First-principles data

formula  space group  system  functional  result
Ag2S5Sr2Zr  C2/m  -  DFT-HSE06  minimum atomic pair distance r_min 2.504 Å
GdNiSb  F-43m  point defect Hf_Gd, 1 out of 8  DFT-PBEsol  length of lattice vector a 6.273 Å; average bond length at the dopant site (4 nearest neighbors) 2.574 Å; atomic volume change ΔΩ/Ω0 -1.715 %
AuSb  Fm-3m  (110) surface plane, film thickness 8.0 Å  HSE12s  workfunction 4.76 eV
CaIrO4  P21/c  (010) surface, 5.1 Å film  DFT-PBEsol  surface energy σ 0.96 J/m^2